Calculated properties

Formula; Symmetry; System; Theory; Remark; Highest optical phonon frequency at Γ [cm⁻¹]
MgHfNiZn; #216; in the MgHfPtZn lattice; GGA-PBEsol; without LO-TO splitting; 254